[HSE] cubic O3Y2, Li_i migration, path: the lowest for long-range travel, charge +1 (remark: not checked against measurements): lowest principal component of the activation elastic dipole tensor, transition state minus the orientation average of the ground state (positive if the crystal expands) = -4.1 eV, second-largest eigenvalue of the migration dipole tensor P_sad − ⟨P_gs⟩, ground state averaged over its orientations, positive sign for dilation = -3.2 eV, largest principal value of the saddle-point elastic dipole tensor relative to the orientationally averaged ground-state dipole tensor (positive for lattice expansion) = -0.3 eV
[HSE06-D3//r2SCAN+rVV10] TiCl4 adsorbate on a GaN(10-10) slab whose top Ga each carry one F and whose top N each carry one H, non-dissociative adsorption, θ = 1.01 nm⁻² (remark: not checked against measurements; at best metastable, as a reacted form is lower in r2SCAN+rVV10): E_ads (negative for stable adsorption) = -1.18 eV
[r2SCAN with HSE06 band edges + a polaron self-interaction correction] alpha-N4Si3, La substitutional on Si, 6c Wyckoff site, 4 N neighbors, mean distance 1.74 Å (remark: less sure for a partly filled d or f shell; the host's gap may be too narrow; this method missed its lab check): acceptor level (0/-) above E_v = 2.66 eV, acceptor level (0/-) below E_c = 3.47 eV
[r2SCAN+rVV10] fluorine-passivated β-Ga2O3(010) with 11.6 fluorine atoms per nm², reaction Ga* + F* + Si(CH3)3(OCH3)(g) → Ga(OCH3)* + SiF(CH3)3(g) at a top Ga atom (originally bonded to 3 F and 2 O), cell area 1.37 nm² (remark: not checked against measurements; the surface is metastable, as it has a lower form): reaction energy ΔE for taking up the ligand = -0.72 eV
[harmonic transition-state theory on r2SCAN+rVV10//rev-vdW-DF2] cyclo[CH(O)CHCHCHCHCH]* → C6H6* + O* on Ru(10-15) (remark: the same calculation in rev-vdW-DF2 missed its lab check on barriers): log10 of the rate constant of the forward reaction in s⁻¹ at 200 °C = 6.9, log10 of the rate constant of the forward reaction in s⁻¹ at 300 °C = 8.1, log10 of the rate constant of the forward reaction in s⁻¹ at 400 °C = 8.9, common logarithm of the rate constant of the back reaction in s⁻¹ per site, at 300 °C and unit coverages = -5.9
[r2SCAN+SOC + Boltzmann transport with a constant mean free path] Ca2Li2O10Ta3 in I4/mmm, r2SCAN-optimized geometry (remark: the same calculation in r2SCAN missed its lab check; so anisotropic that a polycrystal's value can lie far from the mean; numerically unsure, as it hardly conducts in one direction): effective carrier density derived from the magnitude of the averaged Hall coefficient at 295 K = 0.294 ×10²² cm⁻³
[GGA-PBEsol] face-centered cubic Al, Zn on a lattice site (remark: this method missed its lab check): isotropic elastic dipole (positive for lattice expansion) = -0.9 eV
[HSE06 on r2SCAN+rVV10 geometries] vacancy of O at the 180° domain wall on (11-20) in R3c LiNbO3, Y wall, defect charge +2 e, site (0.625, 0.875, 0.25) of the paraelectric rhombohedral parent cell, A_wall = 82 Å² per defect (remark: not checked against measurements; uncorrected for its images' field, which can attract the wall): ΔE‡ of the domain-wall step through the defect, easier direction = 0.159 eV, activation energy of the single wall step that crosses the defect, taken in the harder direction = 0.296 eV, overall barrier to wall passage through the defect, lower-barrier direction = 0.394 eV, maximum cumulative energy rise as the domain wall passes the defect, harder direction = 0.425 eV
[r2SCAN+rVV10] clean Si(001)-2×1 treated in a periodic cell of four dimers, reaction SiH2Cl2(g) → SiHCl2* + H* (dissociative adsorption) at the two atoms of one dimer (bare Si and bare Si), surface supercell of 1.18 nm²: d(Si–Si) at the TS (bond formed) = 3.06 Å, transition-state interatomic distance of the H–Si bond made in the reaction = 1.70 Å, R(Si-H) in the transition-state geometry, bond broken = 1.61 Å, lower bound on ν‡ (imaginary mode, absolute value) = 167 1/cm
[HSE06 on r2SCAN+rVV10 geometries] NaCl-type ZnO with Cd substituting 16.7% of the cations, unstressed, disorder represented by a single Zn40Cd8O48 quasirandom cell (remark: the same calculation in r2SCAN+rVV10 missed its lab check): ΔE relative to wurtzite = 248.3 meV per formula unit
[r2SCAN ΔSCF on HSE06 geometries] amorphous HfO2 on an amorphous In3GaZn2O8 substrate, O atom (bonded to 3 Hf at 2.08 to 2.17 Å; 0.8 Å into the amorphous HfO2 from the interface) in a stack (remark: atoms' shifts narrowly missed their lab check; one small model of the interface; includes this model's interface dipole): O 1s XPS peak shift towards higher binding energy from the average position inside the amorphous In3GaZn2O8 = -0.04 eV
[r2SCAN+rVV10] zinc-doped tetragonal ZrO2 (space group P42/nmc) with Zn on 3.12% of its cation sites and compensating vacancies on 1.56% of its O sites, in-plane cell vectors of the polar phase's (111) plane scaled by +2% biaxial strain, own orientation of lowest energy, one special quasi-random Zr31ZnO63 cell (remark: the tetragonal cell is distorted, and is tetragonal only on average): average Bader charge of Zn = 1.35 e, average Bader charge of Zr = 2.69 e, average Bader charge of O = -1.35 e
[HSE06 on r2SCAN geometries] amorphous InGaZnO4 generated with a cooling rate of 270 K/ps, O atom (bonded to 1 In, 1 Ga and 1 Zn; 3.45 Å from the defect) at interstitial H (charge -1; as a hydroxyl; nearest metals In at 2.7 Å, In at 2.8 Å, Ga at 3.2 Å, In at 3.5 Å and Zn at 3.5 Å) (remark: such values missed their lab check; a learned potential made the glass; it may ionize in a larger cell; metals trap two of the electrons, and in HSE06 such forms are almost never as stable as charge +1): ¹⁷O C_Q = 6.12 MHz
[rev-vdW-DF2] PO adsorbed on Si-terminated TaSi2(10-12) (remark: some starts fell apart, so it may be short-lived): closest O(ads)–Si(surf) contact = 1.75 Å, closest O(ads)–Ta(surf) contact = 2.22 Å, closest P(ads)–Si(surf) contact = 2.26 Å, closest P(ads)–Ta(surf) contact = 2.63 Å, O-P bond length of the adsorbed species = 1.82 Å
[B2GP-PLYP-D3(BJ)//ωB97X-D3(BJ)] gas-phase dissociative electron attachment e⁻ + GaMe2(OCH2CF3) → GaMe(OCH2CF3) + CH3⁻ (remark: not checked against measurements): thermodynamic energy threshold E_thr at 0 K = 3.23 eV
[rev-vdW-DF2//r2SCAN+rVV10] AlN(10-10), with one NH2 on each top Al and one H on each top N, after adsorbing 8.6 HCl per nm², removal of one surface atom as NH3(g), cell area 0.93 nm² (remark: not checked against measurements; an upper bound): energy required for removal at the least strongly held site found, any ligands being taken from the surface = 0.68 eV
[HSE06-D3(BJ)//r2SCAN+rVV10 with a ωB97M-V cluster correction] OH-functionalized amorphous SiO2 at 4.1 OH/nm², etch step (*O)2Si(OH)2 + H3PO4(g) → (*O)Si(OH)2(OPO(OH)2) + *OH (H3PO4 breaking the Si-O back bond; once the site has reacted with 1 H2O), reacting Si initially has O nearest neighbors at 1.61, 1.63, 1.63 and 1.63 Å and loses its bond to the one at 1.63 Å, 1.45 nm² cell (remark: r2SCAN+rVV10 missed its lab check on barriers; a higher saddle may lie on the way; one patch of a glass that a learned potential made; one site of one small amorphous model; the surface is metastable, as it has a lower form): forward barrier from the adsorbed state = 1.19 eV, barrier height relative to the separated reactants = -0.25 eV, energy barrier for the reverse reaction = 0.68 eV
[B3LYP-D4/C-PCM with no outer waters] Cu(C6H15NO3)(H2O)⁺ (aq), roughly tetrahedral, singlet, ligand bound by 2 alcohol OH and 1 amine N, protonated at alcohol O and coordinated alcohol O ×2; ligand, in any protonation state: triethanolamine: Cu–N coordination bond length for the ligand's amine group = 2.139 Å, shortest bond length from Cu to the ligand's alcohol OH = 2.203 Å, longest bond length from Cu to the ligand's alcohol OH = 2.250 Å, Cu–OH2 bond length = 2.047 Å
[rev-vdW-DF2] CH2CN on Ni/Si-terminated NiSi(111) with 13.0 preadsorbed Si atoms per nm², A = 1.16 nm² (remark: this method missed its lab check on clean surfaces): E_f [CH4(g)/NH3(g)/H2(g) reference] = 2.22 eV, change in E_ads with respect to the pristine surface (positive = less strongly bound) = 0.22 eV
[r2SCAN+SOC + Boltzmann transport with a constant mean free path] Sn5Sr3 in Cmcm, at the r2SCAN equilibrium geometry, lattice constants ordered b < a < c (remark: the same calculation in r2SCAN missed its lab check): ordinary R_H at 295 K (H ∥ a, low-field limit, negative if electron-like) = 2.90 ×10⁻¹⁰ m³/C, low-field ordinary Hall constant at 295 K for a field applied along the b direction (positive if hole-like) = 4.53 ×10⁻¹⁰ m³/C, 295 K low-field ordinary Hall coefficient (B along c, electrons negative, holes positive) = -0.060 ×10⁻¹⁰ m³/C, ordinary Hall coefficient R_0 in the weak-field limit at 295 K, averaged over directions (negative for electron-like carriers) = 2.46 ×10⁻¹⁰ m³/C
[CCSD(T)//ωB97X-D3(BJ)] removal of one fluorine atom from an isolated AsFBr2 molecule to leave AsBr2 (remark: not checked against measurements): bond dissociation energy at 0 K = 4.44 eV
[r2SCAN+rVV10] Mg (single atom) / free-standing pristine 1L 1T-PtSe2, relaxed adsorption geometry: Bader charge of Mg = 1.35 e, site-projected moment of Mg (Hirshfeld scheme) = 0.00 μ_B, spin moment of the whole cell (N↑ − N↓) = 0 μ_B, r_min(Mg–Se) = 2.56 Å
[r2SCAN+rVV10] antipolar orthorhombic (Pbca) ZrO2 with Al on 12.5% of the cation sites, Ge on 6.25% of the cation sites and compensating vacancies on 3.12% of the O sites, stress-free, one quasi-random Zr26Al4Ge2O62 cell (remark: not checked against measurements): shortest lattice parameter of the pseudocubic cell = 4.990 Å, intermediate axis length of the pseudocubic unit cell = 5.066 Å, longest pseudocubic lattice parameter = 5.207 Å
[HSE] interstitial O near the interface of amorphous Al2O3 on amorphous InGaZnO4, 2.3 Å into the amorphous InGaZnO4 from interface 1, bonded to 2 O at charge +2, bonded to 2 Ga + 1 Zn at charge -2, Fermi level at the VBM of amorphous InGaZnO4, against O2 molecules (remark: one site in one model; the defect moves or rebonds away from this site; not checked against measurements): formation energy for a defect charge of 0 = 0.67 eV